CoIrRh$_{2}$ (I4/mmm) | r2SCAN | EFG asymmetry parameter η at the Co site: 0.16 | EFG asymmetry parameter η at the Rh site: 0.19
Ba$_{2}$GaPt$_{4}$Sb$_{3}$ (P$\bar{4}$m2) | r2SCAN | EFG asymmetry parameter η at the Ba site: 0.26
Al$_{3}$AuRu$_{2}$ (Cmmm) | r2SCAN | EFG asymmetry parameter η at the Ru site: 0.14 | electric field gradient (EFG) V$_{zz}$ at gold nuclei: 29.8 ×10²¹ V/m² | EFG asymmetry parameter η at the Au site: 0.17
B$_{4}$Ir$_{3}$La$_{2}$Rh$_{2}$ (Fmmm) | r2SCAN | EFG asymmetry parameter η at the Rh site: 0.19
GeHgSe$_{4}$Tl$_{2}$ (I$\bar{4}$2m) | r²SCAN+rVV10 | EFG asymmetry parameter η at the Tl site: 0.26 | electric field gradient (EFG) V$_{zz}$ at mercury nuclei: -12.7 ×10²¹ V/m² | EFG asymmetry parameter η at the Hg site: 0.00 | magnitude of e²qQ/h at the Hg site: 119 MHz | highest zero-field quadrupole resonance frequency of the Hg nuclei: 59.6 MHz
Ca2Pt3Ge2 (C2/m) | r2SCAN | EFG asymmetry parameter η at the Ge site: 0.58
BaGaPt$_{3}$Si (Cmcm) | r2SCAN | EFG asymmetry parameter η at the Ba site: 0.43
CuGe$_{2}$PtY (I$\bar{4}$m2) | r2SCAN | EFG asymmetry parameter η at the Ge site: 0.30
MoNi$_{4}$Pt$_{3}$ (I4/mmm) | r2SCAN | EFG asymmetry parameter η at the Ni site: 0.36
CuSiZr$_{2}$ (P2$_{1}$/m) | r2SCAN | EFG asymmetry parameter η at the Cu site: 0.67 | EFG asymmetry parameter η at the Si site: 0.47
NiPt$_{5}$ (C2/m) | r2SCAN | EFG asymmetry parameter η at the Ni site: 0.02
La$_{3}$PdPt$_{2}$Sn$_{3}$ (P$\bar{6}$2m) | r2SCAN | EFG asymmetry parameter η at the La site: 0.29
B$_{2}$GeIr$_{5}$Zn$_{2}$ (P4/mbm) | r2SCAN | EFG asymmetry parameter η at the B site: 0.47
GeLa$_{2}$Pt$_{2}$ (Immm) | r2SCAN | EFG asymmetry parameter η at the La site: 0.26 | electric field gradient (EFG) V$_{zz}$ at platinum nuclei: 45.3 ×10²¹ V/m² | EFG asymmetry parameter η at the Pt site: 0.17
Cr$_{2}$IrNi (P4/mmm) | r2SCAN | EFG asymmetry parameter η at the Cr site: 0.11
Ta2RhAu (Pmmm) | r2SCAN | EFG asymmetry parameter η at the Ta site: 0.50
CoFe$_{5}$Ir$_{6}$ (C2/m) | r2SCAN | EFG asymmetry parameter η at the Co site: 0.14
GaPtRh$_{4}$Zn$_{2}$ (P4/mmm) | r2SCAN | EFG asymmetry parameter η at the Rh site: 0.05 | electric field gradient (EFG) V$_{zz}$ at platinum nuclei: 0.28 ×10²¹ V/m² | EFG asymmetry parameter η at the Pt site: 0.00
La$_{2}$Pt$_{3}$Zn$_{5}$ (Ibam) | r2SCAN | EFG asymmetry parameter η at the La site: 0.28
MgGa2V3O8 (C2/m) | r²SCAN+U | EFG asymmetry parameter η at the Mg site: 0.07 | electric field gradient (EFG) V$_{zz}$ at gallium nuclei: -0.79 ×10²¹ V/m²
AuMg$_{5}$Rh$_{2}$ (Pbam) | r2SCAN | EFG asymmetry parameter η at the Rh site: 0.45 | electric field gradient (EFG) V$_{zz}$ at gold nuclei: 8.44 ×10²¹ V/m² | EFG asymmetry parameter η at the Au site: 0.65 | magnitude of e²qQ/h at the Au site: 112 MHz | highest zero-field quadrupole resonance frequency of the Au nuclei: 59.6 MHz
B$_{2}$InIr$_{5}$Mg$_{2}$ (P4/mbm) | r2SCAN | EFG asymmetry parameter η at the B site: 0.37
B$_{2}$Ir$_{5}$Mg$_{2}$Zn (P4/mbm) | r2SCAN | EFG asymmetry parameter η at the Mg site: 0.16
Au$_{4}$In$_{3}$Si (Pmm2) | r2SCAN | EFG asymmetry parameter η at the Si site: 0.16